Simulation summary

Crystal; Symmetry; System; Method; Remark; Result
polar orthorhombic HfO₂ (space group Pca2₁); -; epitaxially strained to the (101) plane of the polar phase at -1% biaxial strain, in its own lowest-energy orientation; r²SCAN+rVV10; not checked against measurements; "smallest pseudocubic lattice constant 4.968 Å; bpc (apc ≤ bpc ≤ cpc) 5.039 Å; pseudocubic long-axis length 5.229 Å"
solid Zr(C13H14)(OMe)(Me) (C13H14 has SMILES CC(C)(c1ccc[cH-]1)c1ccc[cH-]1); -; molecular crystal in the P21/c structure, primitive cell of 4 formula units; r²SCAN-D4//rev-vdW-DF2; the same calculation in rev-vdW-DF2 missed its lab check on differences between like compounds; "electronic sublimation energy (no vibrational corrections) 96.7 kJ/mol; enthalpy of sublimation at 298 K, estimated as the static sublimation energy minus 2RT 91.8 kJ/mol; D4 contribution to ΔE_sub (static) 60.1 kJ/mol"
substitutional F on the O site in amorphous Ga-Zn-O (Ga:Zn = 1:2); -; defect charge +1, fluoride anion with Zn–F bonds of 2.06 Å, 2.06 Å and 2.10 Å; r²SCAN; a learned potential made the glass; "harmonic wavenumber of the highest localised defect vibration (host immobilised) 330 1/cm; AIM charge q(F) of that atom -0.79 e"
molybdenum (Mo); Im-3m; sheared along [1-10] on (110), cell otherwise free to relax; r²SCAN; this method missed its lab check; "theoretical strength in shear τth (first local maximum of the Cauchy stress) 19.3 GPa; theoretical shear strength normalised by the shear modulus 0.119"
Ge(110) with adsorbed H covering the rest of the surface; -; "band of the twist of SiH2 bonded to C and Ge (mixed with the rock of CH3 bonded to Si; one mode per cell) at the reacting site after the step SiH3CH3(g) → SiH2CH3* + H* (at two bonded surface atoms (bare Ge and bare Ge)), cell area 1.4 nm²"; r²SCAN+rVV10; the product may have lower forms; participation of the named motion in the band 71 %
aqueous conversion of [Ru(NO3)2(H2O)4]⁺ (octahedral, doublet, ligand bound by 2 O) to [Ru(NO3)2(H2O)3]⁺ (octahedral, doublet, ligand bound by 3 O); -; "balanced by liquid water; ligand, in any protonation state: nitrate"; r²SCAN-D4/SMD//B3LYP-D4 with no outer waters; not checked against measurements; ΔG⦵ at 25 °C 18.4 kJ/mol
Al_Si in TiSi(210) (Si/Ti-terminated, site depth 0.7 Å); -; axes b < c < a; BEEF-vdW on rescaled rev-vdW-DF2 geometries; the same calculation in rev-vdW-DF2 missed its lab check on pure metals; "ΔE_sub (Al from Al(s), Si to Si(s)) 1.04 eV; energy of segregation from the corresponding site 5.0 Å deep to this site (negative if favorable) 0.12 eV"
the reaction SiF2* → SiF* + F* on Ir(211); -; -; rev-vdW-DF2; not checked against measurements; reaction energy with each species adsorbed separately 0.07 eV
OH-covered wurtzite CoO(0001) (5.7 bridging OH/nm²) as a model for the native oxide on Co; -; "reaction Ru(tmm)(CO)3 → C7H5O3Ru* + H* (by C-H scission, and then H2O leaves to the gas; Ru(tmm)(CO)3 = tricarbonyl(trimethylenemethane)ruthenium) at a full inhibitor layer of acetylacetone (enol) (bound by Hacac + OH* → C5H7O2* + H2O; 2.8 per nm²), 1.40 nm² supercell"; optB88-vdW//r²SCAN+rVV10; "not checked against measurements; this method nearly closes the oxide's gap"; "transition-state level, with the zero of energy at the separated reactants 1.39 eV; activation energy Ea referenced to the adsorbed state 2.14 eV; inhibitor-induced shift in transition-state energy (inhibited minus uninhibited surface, each at its best site) 1.19 eV; ΔE, separated reactants → adsorbed products 1.18 eV; ΔEr for non-interacting reactants going to non-interacting products 2.08 eV"
rutile (titania); -; Au_{Ti} center; G0W0 from r²SCAN + r²SCAN relaxation energies; "spin-orbit coupling matters here, and is left out; less sure for a partly filled d or f shell; a charge may not be stable; the host's gap is unsure; not converged with the cell's size; not checked against measurements"; "(-/2-) level relative to the valence band maximum 2.10 eV; (2-/3-) level relative to the valence band maximum 2.32 eV"
MoOCl₃_ads → MoOCl₂_ads + Cl_ads on silicon-terminated tetragonal MoSi₂(112); -; -; harmonic transition-state theory on rev-vdW-DF2; "this method missed its lab check on barriers; it probably has a faster way to split"; "log10(k1/s⁻¹), forward step, T = 200 °C 12.1; log10(k1/s⁻¹), forward step, T = 300 °C 12.2; log10(k1/s⁻¹), forward step, T = 400 °C 12.2; log10 of the reverse reaction rate per site in s⁻¹ at unit coverages and 300 °C 3.7; log10 of the reaction probability per gas-surface collision at 300 °C 0.0"
the gas-phase dissociative electron attachment e⁻ + Ir(OMe)3 → Ir(OMe)2⁻ + OCH3; -; -; PBE0-D3(BJ)//ωB97X-D3(BJ); not checked against measurements; thermochemical threshold Eth(0 K) 1.03 eV